Simulation summary

rev-vdW-DF2 gives the reaction Cu(P(CH3)3)(Cp)* → Cu(Cp)* + P(CH3)3* on Cu(111) a Cu-P separation at the saddle point for the dissociating bond of 2.50 Å, a ν‡ (magnitude of the imaginary frequency, fixed slab) of 68 1/cm, a net adsorbate charge at the transition state from Bader analysis of 0.06 e and a zero-point energy contribution to the forward activation barrier of 0.02 eV.